Relaxed structures from a DFT study of Si3Ge (P-4m2) with As on 0.521% of the Si sites (1.9×10²⁰ cm⁻³); ordered alloy, periodic array of neutral dopants, site beside 2 Si and 2 Ge, at the undoped r2SCAN lattice

They can include metastable forms, forms that only their symmetry keeps from distorting, and reference structures, such as a clean host or a free molecule. Many lattices were held, and may come from another functional.

A doped cell (1 As, 64 Ge and 191 Si atoms), relaxed in r2SCAN on the undoped crystal's lattice:
256
Lattice="0 15.5421 10.9852 15.5421 0 -10.9852 0 15.5421 -10.9852" pbc="T T T"
Si 13.55 17.485 -19.185
Si 13.605 15.525 -17.872
Ge 11.654 11.655 -16.477
Ge 11.651 15.544 -16.475
Si 11.655 9.713 -15.073
Si 7.772 13.598 -15.075
Si 11.658 13.597 -15.073
Si 7.774 17.485 -15.076
Si 11.657 17.485 -15.07
Si 11.658 21.372 -15.073
Si 13.6 5.834 -13.736
Si 9.713 9.715 -13.732
Si 13.599 9.715 -13.733
Si 5.83 13.597 -13.733
Si 9.714 13.6 -13.732
Si 13.598 13.599 -13.729
Si 9.713 17.485 -13.73
Si 13.598 17.485 -13.727
Si 13.598 21.371 -13.729
Si 13.597 7.773 -12.39
Si 9.714 11.657 -12.39
Si 13.599 11.656 -12.388
Si 5.835 15.542 -12.394
Si 9.715 15.542 -12.389
Si 13.599 15.541 -12.387
Si 9.715 19.428 -12.389
Si 13.599 19.428 -12.387
Si 13.599 23.314 -12.388
Ge 11.646 3.894 -10.984
Ge 7.771 7.771 -10.985
Ge 11.654 7.775 -10.987
Ge 7.771 11.657 -10.985
Ge 11.656 11.657 -10.985
Ge 3.897 15.534 -10.984
Ge 7.773 15.541 -10.985
Ge 11.656 15.542 -10.985
Ge 3.897 19.436 -10.984
Ge 7.773 19.429 -10.985
Ge 11.656 19.428 -10.985
Ge 11.656 23.313 -10.985
Si 11.645 1.943 -9.595
Si 7.769 5.829 -9.581
Si 11.651 5.835 -9.58
Si 3.886 9.712 -9.581
Si 7.771 9.714 -9.582
Si 11.656 9.715 -9.581
Si 0 13.579 -9.558
Si 3.891 13.593 -9.58
Si 7.773 13.598 -9.581
Si 11.657 13.599 -9.581
As 0 17.485 -9.583
Si 3.897 17.485 -9.595
Si 7.772 17.485 -9.583
Si 11.655 17.485 -9.582
Si 3.891 21.377 -9.58
Si 7.773 21.371 -9.581
Si 11.657 21.371 -9.581
Si 7.771 25.256 -9.582
Si 11.656 25.254 -9.581
Si 11.651 29.135 -9.58
Si 9.711 1.943 -8.234
Si 5.827 5.829 -8.239
Si 9.71 5.83 -8.237
Si 13.59 5.837 -8.236
Si 1.944 9.712 -8.239
Si 5.829 9.713 -8.239
Si 9.713 9.714 -8.239
Si 13.598 9.716 -8.239
Si 1.952 13.591 -8.236
Si 5.832 13.597 -8.237
Si 9.715 13.599 -8.239
Si 13.599 13.599 -8.24
Si 1.992 17.485 -8.2
Si 5.832 17.485 -8.234
Si 9.713 17.485 -8.238
Si 13.599 17.485 -8.24
Si 1.952 21.379 -8.236
Si 5.832 21.372 -8.237
Si 9.715 21.371 -8.239
Si 13.599 21.371 -8.24
Si 9.713 25.255 -8.239
Si 13.598 25.254 -8.239
Si 13.59 29.133 -8.236
Si 9.712 3.887 -6.897
Si 13.605 3.902 -6.887
Si 5.829 7.771 -6.897
Si 9.713 7.773 -6.896
Si 13.598 7.778 -6.892
Si 1.944 11.65 -6.892
Si 5.83 11.655 -6.896
Si 9.713 11.657 -6.897
Si 13.599 11.658 -6.897
Si 1.937 15.525 -6.887
Si 5.83 15.54 -6.897
Si 9.713 15.542 -6.898
Si 13.598 15.542 -6.899
Si 1.937 19.444 -6.887
Si 5.83 19.429 -6.897
Si 9.713 19.428 -6.898
Si 13.598 19.428 -6.899
Si 5.83 23.315 -6.896
Si 9.713 23.313 -6.897
Si 13.599 23.312 -6.897
Si 9.713 27.197 -6.896
Si 13.598 27.192 -6.892
Ge 7.77 -0.001 -5.492
Ge 3.886 3.887 -5.495
Ge 7.77 3.886 -5.492
Ge 11.651 3.883 -5.49
Ge 0 7.772 -5.495
Ge 3.886 7.772 -5.493
Ge 7.771 7.772 -5.492
Ge 11.654 7.772 -5.492
Ge 0 11.655 -5.491
Ge 3.888 11.655 -5.492
Ge 7.772 11.656 -5.492
Ge 11.656 11.656 -5.493
Ge 0 15.541 -5.479
Ge 3.891 15.544 -5.49
Ge 7.773 15.541 -5.492
Ge 11.657 15.541 -5.495
Ge 0 19.429 -5.479
Ge 3.891 19.425 -5.49
Ge 7.773 19.429 -5.492
Ge 11.657 19.429 -5.495
Ge 3.888 23.314 -5.492
Ge 7.772 23.314 -5.492
Ge 11.656 23.314 -5.493
Ge 7.771 27.198 -5.492
Si 3.892 1.943 -4.094
Si 0 5.828 -4.092
Si 3.888 5.828 -4.09
Si 7.772 5.829 -4.089
Si 0 9.712 -4.087
Si 3.887 9.713 -4.088
Si 7.771 9.714 -4.089
Si 11.655 9.715 -4.088
Si 0 13.593 -4.082
Si 3.884 13.597 -4.088
Si 7.77 13.598 -4.089
Si 11.654 13.6 -4.09
Si 0 17.485 -4.079
Si 3.885 17.485 -4.085
Si 7.768 17.485 -4.091
Si 11.651 17.485 -4.094
Si 0 21.377 -4.082
Si 3.884 21.372 -4.088
Si 7.77 21.371 -4.089
Si 11.654 21.37 -4.09
Si 0 25.258 -4.087
Si 3.887 25.257 -4.088
Si 7.771 25.256 -4.089
Si 3.888 29.142 -4.09
Si 1.942 5.834 -2.75
Si 13.6 13.593 -2.75
Si 13.598 17.485 -2.759
Si 5.831 1.943 -2.748
Si 5.83 5.83 -2.747
Si 9.714 5.828 -2.746
Si 1.943 9.715 -2.748
Si 5.829 9.715 -2.746
Si 9.713 9.713 -2.746
Si 13.599 9.712 -2.748
Si 1.944 13.599 -2.744
Si 5.828 13.6 -2.746
Si 9.712 13.597 -2.747
Si 1.944 17.485 -2.742
Si 5.829 17.485 -2.745
Si 9.711 17.485 -2.748
Si 1.944 21.371 -2.744
Si 5.828 21.37 -2.746
Si 9.712 21.372 -2.747
Si 1.943 25.254 -2.748
Si 5.829 25.255 -2.746
Si 1.967 3.881 -1.417
Si 5.835 3.886 -1.409
Si 1.945 7.773 -1.405
Si 5.83 7.772 -1.405
Si 9.714 7.771 -1.404
Si 1.943 11.656 -1.403
Si 5.828 11.657 -1.404
Si 9.712 11.656 -1.405
Si 13.597 11.655 -1.405
Si 1.943 15.541 -1.402
Si 5.827 15.542 -1.404
Si 9.707 15.542 -1.409
Si 13.575 15.546 -1.417
Si 1.943 19.428 -1.402
Si 5.827 19.428 -1.404
Si 9.707 19.428 -1.409
Si 13.575 19.423 -1.417
Si 1.943 23.314 -1.403
Si 5.828 23.313 -1.404
Si 9.712 23.314 -1.405
Si 1.945 27.197 -1.405
Si 5.83 27.198 -1.405
Ge 0 3.96 -0.048
Ge 0 7.776 -0.005
Ge 3.888 7.775 -0.001
Ge 7.771 7.771 0
Ge 0 11.657 -0.001
Ge 3.886 11.657 0
Ge 7.771 11.657 0
Ge 11.654 11.653 -0.001
Ge 0 15.542 0
Ge 3.886 15.542 0.001
Ge 7.769 15.541 0.001
Ge 11.646 15.534 0.001
Ge 0 19.428 0
Ge 3.886 19.428 0.001
Ge 7.769 19.429 0.001
Ge 0 23.313 -0.001
Ge 3.886 23.313 0
Ge 0 27.194 -0.005
Ge 3.888 27.195 -0.001
Ge 0 31.01 -0.048
Si 0 5.848 1.427
Si 0 9.715 1.407
Si 3.886 9.715 1.405
Si 0 13.599 1.404
Si 3.886 13.599 1.404
Si 7.769 13.598 1.404
Si 0 17.485 1.404
Si 3.887 17.485 1.403
Si 7.77 17.485 1.402
Si 0 21.371 1.404
Si 3.886 21.371 1.404
Si 0 25.254 1.407
Si 1.944 9.716 2.746
Si 5.829 9.714 2.746
Si 1.943 13.599 2.745
Si 5.827 13.599 2.746
Si 9.71 13.597 2.748
Si 1.943 17.485 2.745
Si 5.829 17.485 2.747
Si 1.943 21.371 2.745
Si 1.944 7.778 4.093
Si 1.943 11.658 4.089
Si 5.829 11.657 4.088
Si 1.944 15.542 4.086
Si 5.829 15.542 4.087
Si 9.712 15.54 4.088
Si 1.944 19.428 4.086
Si 5.829 19.428 4.087
Si 1.943 23.312 4.089
Ge 0 7.773 5.494
Ge 0 11.656 5.491
Ge 3.886 11.656 5.492
Ge 0 15.54 5.488
Ge 3.886 15.541 5.49
Ge 0 19.429 5.488
Si 0 13.599 6.893
Si 0 17.485 6.888
Si 1.942 13.593 8.235
Si 1.944 17.485 8.226
Si 1.967 15.546 9.568

A doped cell (1 As, 64 Ge and 191 Si atoms), relaxed in r2SCAN on the undoped crystal's lattice:
256
Lattice="0 15.5421 10.9852 15.5421 0 -10.9852 0 15.5421 -10.9852" pbc="T T T"
Si 15.534 13.59 -20.566
Si 13.586 17.485 -19.207
Si 13.59 15.534 -17.882
Ge 11.655 11.655 -16.477
Ge 15.54 11.654 -16.478
Ge 11.65 15.541 -16.473
Ge 15.522 15.547 -16.467
Ge 15.522 19.422 -16.467
Si 11.656 9.713 -15.073
Si 7.772 13.6 -15.074
Si 11.656 13.597 -15.073
Si 7.773 17.485 -15.076
Si 11.655 17.485 -15.072
Si 11.656 21.373 -15.073
Si 13.6 5.83 -13.733
Si 9.714 9.714 -13.732
Si 13.599 9.715 -13.732
Si 9.713 13.599 -13.731
Si 13.598 13.6 -13.731
Si 9.712 17.485 -13.73
Si 13.593 17.485 -13.726
Si 13.598 21.37 -13.731
Si 13.597 7.772 -12.39
Si 9.715 11.656 -12.39
Si 13.6 11.656 -12.389
Si 5.834 15.544 -12.392
Si 9.716 15.541 -12.39
Si 13.599 15.541 -12.387
Si 9.716 19.428 -12.39
Si 13.599 19.429 -12.387
Si 13.6 23.314 -12.389
Ge 11.654 3.888 -10.985
Ge 7.771 7.771 -10.985
Ge 11.655 7.773 -10.986
Ge 7.772 11.655 -10.986
Ge 11.656 11.657 -10.985
Ge 3.88 15.522 -10.996
Ge 7.773 15.54 -10.985
Ge 11.656 15.542 -10.984
Ge 7.773 19.43 -10.985
Ge 11.656 19.428 -10.984
Ge 11.656 23.313 -10.985
Si 11.654 1.943 -9.587
Si 15.487 1.943 -9.623
Si 7.77 5.829 -9.581
Si 11.652 5.83 -9.582
Si 15.534 5.838 -9.581
Si 3.887 9.712 -9.58
Si 7.771 9.713 -9.581
Si 11.656 9.714 -9.581
Si 3.894 13.59 -9.581
Si 7.775 13.597 -9.582
Si 11.658 13.599 -9.581
Si 3.941 17.485 -9.623
Si 7.774 17.485 -9.587
Si 11.656 17.485 -9.582
Si 3.894 21.38 -9.581
Si 7.775 21.373 -9.582
Si 11.658 21.371 -9.581
Si 7.771 25.256 -9.581
Si 11.656 25.255 -9.581
Si 11.652 29.139 -9.582
Si 1.943 13.586 -8.256
Si 9.714 1.943 -8.237
Si 5.828 5.828 -8.239
Si 9.712 5.83 -8.239
Si 13.593 5.834 -8.239
Si 1.943 9.714 -8.241
Si 5.83 9.712 -8.239
Si 9.714 9.714 -8.239
Si 13.598 9.716 -8.239
Si 5.834 13.593 -8.239
Si 9.716 13.598 -8.239
Si 13.599 13.599 -8.239
As 1.943 17.485 -8.239
Si 5.841 17.485 -8.222
Si 9.714 17.485 -8.237
Si 13.598 17.485 -8.239
Si 5.834 21.376 -8.239
Si 9.716 21.372 -8.238
Si 13.599 21.37 -8.239
Si 9.714 25.256 -8.239
Si 13.598 25.254 -8.239
Si 13.593 29.135 -8.239
Si 9.712 3.887 -6.898
Si 13.59 3.894 -6.897
Si 5.829 7.77 -6.897
Si 9.713 7.771 -6.897
Si 13.597 7.775 -6.896
Si 1.943 11.654 -6.891
Si 5.83 11.652 -6.896
Si 9.714 11.656 -6.897
Si 13.599 11.658 -6.897
Si 1.943 15.487 -6.855
Si 5.838 15.534 -6.897
Si 9.716 15.541 -6.898
Si 13.599 15.542 -6.898
Si 5.838 19.436 -6.897
Si 9.716 19.429 -6.898
Si 13.599 19.428 -6.898
Si 1.943 19.483 -6.855
Si 5.83 23.317 -6.896
Si 9.714 23.314 -6.897
Si 13.599 23.312 -6.897
Si 9.713 27.198 -6.897
Si 13.597 27.194 -6.896
Ge 7.77 0 -5.493
Ge 3.886 3.886 -5.495
Ge 7.77 3.886 -5.493
Ge 11.65 3.886 -5.488
Ge -0.001 7.772 -5.494
Ge 3.886 7.772 -5.494
Ge 7.771 7.771 -5.492
Ge 11.655 7.772 -5.492
Ge 15.54 7.773 -5.492
Ge 3.888 11.654 -5.492
Ge 7.773 11.655 -5.492
Ge 11.657 11.656 -5.492
Ge 3.905 15.547 -5.482
Ge 7.778 15.541 -5.488
Ge 11.657 15.542 -5.493
Ge 3.905 19.422 -5.482
Ge 7.778 19.428 -5.488
Ge 11.657 19.428 -5.493
Ge 3.888 23.315 -5.492
Ge 7.773 23.314 -5.492
Ge 11.657 23.313 -5.492
Ge 7.771 27.198 -5.492
Si 3.888 1.943 -4.093
Si -0.001 5.828 -4.091
Si 3.887 5.828 -4.091
Si 7.772 5.828 -4.089
Si -0.001 9.712 -4.087
Si 3.886 9.712 -4.087
Si 7.772 9.713 -4.088
Si 11.656 9.715 -4.088
Si 0.002 13.593 -4.085
Si 3.884 13.593 -4.085
Si 7.772 13.597 -4.087
Si 11.656 13.6 -4.089
Si -0.001 17.485 -4.075
Si 3.886 17.485 -4.074
Si 7.773 17.485 -4.087
Si 11.655 17.485 -4.091
Si 15.54 17.485 -4.093
Si 0.002 21.376 -4.085
Si 3.884 21.376 -4.085
Si 7.772 21.373 -4.087
Si 11.656 21.37 -4.089
Si -0.001 25.258 -4.088
Si 3.886 25.258 -4.087
Si 7.772 25.257 -4.088
Si 3.887 29.141 -4.091
Si 1.943 5.834 -2.752
Si 5.829 1.943 -2.75
Si 5.827 5.83 -2.747
Si 9.713 5.829 -2.746
Si 1.943 9.716 -2.748
Si 5.829 9.715 -2.747
Si 9.714 9.714 -2.746
Si 13.599 9.713 -2.747
Si 1.943 13.599 -2.743
Si 5.83 13.6 -2.745
Si 9.715 13.599 -2.746
Si 13.6 13.598 -2.747
Si 1.943 17.485 -2.737
Si 5.834 17.485 -2.74
Si 9.716 17.485 -2.745
Si 13.599 17.485 -2.75
Si 1.943 21.371 -2.743
Si 5.83 21.37 -2.745
Si 9.715 21.371 -2.746
Si 1.943 25.254 -2.748
Si 5.829 25.255 -2.747
Si 5.827 29.14 -2.747
Si 1.943 3.886 -1.418
Si 5.834 3.884 -1.407
Si 1.943 7.773 -1.406
Si 5.831 7.772 -1.405
Si 9.715 7.772 -1.405
Si 1.943 11.655 -1.402
Si 5.828 11.656 -1.404
Si 9.713 11.656 -1.405
Si 13.597 11.656 -1.405
Si 1.943 15.54 -1.4
Si 5.828 15.541 -1.402
Si 9.712 15.541 -1.405
Si 13.593 15.544 -1.407
Si 1.943 19.43 -1.4
Si 5.828 19.429 -1.402
Si 9.712 19.428 -1.405
Si 13.593 19.426 -1.407
Si 1.943 23.315 -1.402
Si 5.828 23.314 -1.404
Si 9.713 23.314 -1.405
Si 1.943 27.197 -1.406
Si 5.831 27.198 -1.405
Ge 0.005 3.905 -0.01
Ge 3.88 3.905 -0.01
Ge -0.001 7.778 -0.004
Ge 3.886 7.778 -0.004
Ge 7.772 7.773 -0.001
Ge 0 11.657 0
Ge 3.886 11.657 0
Ge 7.771 11.657 0
Ge 11.655 11.655 -0.001
Ge -0.001 15.542 0.002
Ge 3.886 15.542 0.002
Ge 7.772 15.542 0.001
Ge 11.654 15.54 0
Ge -0.001 19.428 0.002
Ge 3.886 19.428 0.002
Ge 7.772 19.428 0.001
Ge 0 23.312 0
Ge 3.886 23.312 0
Ge -0.001 27.192 -0.004
Ge 3.886 27.192 -0.004
Ge 0.005 31.064 -0.01
Si -0.001 9.716 1.405
Si 3.887 9.716 1.405
Si 0 13.599 1.405
Si 3.886 13.599 1.405
Si 7.77 13.599 1.404
Si 0 17.485 1.405
Si 3.886 17.485 1.405
Si 7.772 17.485 1.403
Si 0 21.371 1.405
Si 3.886 21.371 1.405
Si -0.001 25.254 1.405
Si 1.943 5.841 2.73
Si 1.943 9.714 2.744
Si 5.83 9.716 2.746
Si 1.943 13.598 2.746
Si 5.828 13.599 2.746
Si 9.712 13.598 2.747
Si 1.943 17.485 2.746
Si 5.829 17.485 2.747
Si 1.943 21.371 2.746
Si 1.943 7.774 4.094
Si 1.943 11.656 4.089
Si 5.829 11.658 4.089
Si 1.943 15.542 4.088
Si 5.829 15.542 4.087
Si 9.712 15.541 4.087
Si 1.943 19.428 4.088
Si 5.829 19.428 4.087
Si 1.943 23.314 4.09
Ge -0.001 11.656 5.492
Ge 3.886 11.656 5.492
Ge 0 15.541 5.491
Ge 3.886 15.541 5.491
Ge 0 19.428 5.491
Si -0.001 13.599 6.894
Si 1.943 13.593 8.233
Si 1.943 17.485 8.23
Si 1.943 15.541 9.567
